| crystal | symmetry | case | theory | result |
|---|---|---|---|---|
| MgCs2Cl4 | No. 139 | - | r2SCAN+D3(BJ) | formation enthalpy -2.34 eV/atom |
| InAg2NaCl6 | No. 146 | -3% (0001) biaxial strain | WC | computed VBM–CBM gap 1.42 eV |